Calculated properties

SrNi2F6 in R32 / r²SCAN / net magnetization: 0.00 Bohr magnetons per atom
ThAlTe$_3$ in No. 148 / HSE06 / calculated smallest direct gap: 1.30 eV
PdBiO$_2$Cl in No. 99 / r2SCAN+rVV10 / atomic volume: 19.0 Å^3/atom
OsSmLi$_6$ in No. 129 / r²SCAN (remark: 4f levels left out) / calculated E$_{gap}$: 0.00 eV